Calculated properties

Task: estimate the r2SCANh result for CdBeO2 in I-42d.
Answer: theoretical minimum direct band gap 2.83 eV, theoretical SOC-corrected band gap 2.75 eV, density ρ 6.20 g/cm^3 and energy relative to the most stable decomposition products 111 meV per atom

Q: What does r2SCAN, harmonic give for EuYIn in P63/mmc?
A: The lowest Γ-point optical phonon frequency (r2SCAN, negative if imaginary) is 71 cm⁻¹, the r2SCAN frequency of the highest-lying Γ phonon before the LO-TO correction is 152 cm⁻¹, the softest cell-doubling zone-boundary phonon in r2SCAN (imaginary frequencies given as negative) is -12 cm⁻¹, the largest imaginary phonon frequency (r2SCAN, given as negative, 0 if none) is -12 cm⁻¹ and the ω_max (r2SCAN) is 157 cm⁻¹.

Q: What does DFT (PBEsol) give for Ba3Au3Zn2 in Cmcm?
A: The compression modulus is 40 GPa.

Task: estimate the DFT (PBEsol) result for Ti2SiC in P63/mmc.
Answer: shear elastic modulus 130 GPa and Young's modulus (Y) 313 GPa

Q: What does r2SCAN meta-GGA give for the (210) surface of Y3GaC in Pm-3m?
A: The specific surface energy is 1.44 J/m^2.

Task: estimate the r2SCAN meta-GGA result for the (010) surface of RuNbO4 in Cmmm.
Answer: specific surface energy 0.88 J/m^2

Q: What does r2SCAN meta-GGA give for a MnNi15Zn4(100) slab in P4/mmm?
A: The specific surface energy is 2.20 J/m^2.

Q: What does r2SCAN meta-GGA give for Zr18Al18C29S in P31m (no spin)?
A: The theoretical E_gap is 0.00 eV.

Q: What does r2SCAN meta-GGA give for a brownmillerite Sr2ScGaO5(010) slab?
A: The specific surface energy is 1.27 J/m^2.

Q: What does r2SCAN+rVV10 give for Li2Ni2C in P4/mmm?
A: The density ρ is 4.37 g/cm^3, the energy relative to the most stable decomposition products is 41 meV per atom, the E_coh is 4.19 eV/atom and the total density of states (TDOS) at E_F is 0.37 per eV per atom.

Q: What does HSE06 hybrid DFT give for Na2AsS3 in C2/m?
A: The formation energy from the elements is -0.78 eV/atom.

Task: estimate the HSE06 hybrid DFT result for Ag3SbTe3 in R-3.
Answer: hole Fermi surface complexity factor (HSE06) 6.6, m_h* in the lightest direction (HSE06) 0.44 m_0, maximum effective mass of holes over all directions with the HSE06 hybrid functional 0.45 m_0, minimum vertical separation between the two highest valence bands near the VBM (HSE06) 0.25 eV, assured hole Fermi surface complexity factor (HSE06) 6.6 and assured valence-band density of states effective mass at the HSE06 level 1.57 m_0